Within rigid-ion Morse (force field), the (001) surface of ZnSnO3 in C2/m (17.6 Å film) is found to have a surface formation energy of 1.07 J m-2.

A substitutional C impurity at the N site (next to 5 Hf and 1 Zr) in Hf3ZrN4 in No. 139 (x_C = 12.5%) was studied in PBE, where its lattice parameter a equals 4.564 angstrom, its c lattice constant equals 9.137 angstrom, its mean dopant-site bond length (CN = 6) equals 2.259 angstrom and its ΔV/V (per-atom volumes) equals 1.014 %.

A neutral As vacancy in LiAuAsCl in Pmmn (32-atom cell, from the pure elements) was studied in PBE+D3 (remark: doubtful: it includes the strain energy of another functional's geometry), where its E_f equals 0.85 eV.

A substitutional Si impurity at the As site (next to 4 Ga) in InGaPAs in No. 160 (1 of 8 replaced) was studied in r2SCAN, where its ΔE_sub equals 1.53 eV.

Within PET-OMAD-S+D3(BJ) (machine-learned potential), Sn3GeS7Se in No. 156 is found to have a G_Hill of 25.77 GPa, a modulus of elasticity (Hill average) of 65.22 GPa, a C11 of 129.3 GPa, a C12 of 42.65 GPa, a C13 of 23.51 GPa and a C33 of 44.20 GPa.

B3Sb2As in No. 44 was studied in PBE0@PBE, where its calculated energy gap equals 1.93 eV.

Within LDA, a substitutional N impurity at the O site (next to 2 Si and 1 Sn) in SnSi3O8 in No. 65 (x_N = 12.5%) (remark: doubtful) is found to have a maximum local spin moment of 0.482 Bohr magnetons.

Within MS2, In3P2As(010) in No. 44 (slab thickness = 19.2 Å) is found to have a valence band maximum below the vacuum level of 5.19 eV.